First-principles data

NaNpO$_{5}$P (C2/c)
functional: r2SCAN
Np-site μ$_{spin}$ magnitude (incl. SOC): 2.39 μB
total spin magnetic moment with spin-orbit coupling: 2.88 μB per formula unit

K2CmF7 (C2/c)
functional: r2SCAN
abs(m$_{s}$) on Cm (SOC): 4.81 μB
total spin magnetic moment with spin-orbit coupling: 4.81 μB per formula unit

AuCoSc$_{2}$C (P4/mmm)
functional: r2SCAN
Co-site μ$_{spin}$ magnitude (incl. SOC): 1.04 μB

Na3 Np2 S6 Sc1 (C2/m)
functional: r2SCAN
Np-site μ$_{spin}$ magnitude (incl. SOC): 3.46 μB
total spin magnetic moment with spin-orbit coupling: 7.73 μB per formula unit